At the RPBE//rev-vdW-DF2 level, the reaction H2* → 2 H* on Ir(111) precovered with 2.9 PF3 per nm² (1.03 nm² cell) (remark: a stray imaginary mode, so a lower structure may lie near; the saddle is mainly another motion than the bond's breaking) shows an ETS − EIS, with the adsorbed reactant as initial state of 0.28 eV, a reverse activation barrier from the separately adsorbed products of 0.93 eV and a transition-state level on the energy profile, with the gas-phase reactant as zero of 0.24 eV. According to r2SCAN+rVV10//rev-vdW-DF2, NiCp2 adsorbed on Ni/Si-terminated NiSi(111) precovered with 7.8 Ni per nm² (1.54 nm² cell) (remark: the same calculation in rev-vdW-DF2 missed its lab check on clean surfaces; an adsorbate's ring lies on the surface, and has nearly left its metal; it binds differently on the clean surface) has an E_ads − E_ads(clean surface), positive if weaker of -1.60 eV. According to optB88-vdW//rev-vdW-DF2, an atomic H overlayer on Al/Cu-terminated η2-CuAl(001) (b < c < a setting) (1.23 nm² surface supercell) (remark: not checked against measurements; lies above a mixture of thinner and denser layers in rev-vdW-DF2) has an E_form per adsorbate (mean, 10.6 nm⁻², H2(g) reference) of -0.01 eV. At the PBE0-D3(BJ)//ωB97X-D3(BJ) level, the gas-phase dissociation In(OH)(Me-amd)2 → In(OH)(Me-amd) + Me-amd (Me-amd: N,N'-dimethylacetamidinato) (remark: not checked against measurements) shows a dissociation energy at 0 K of 3.13 eV.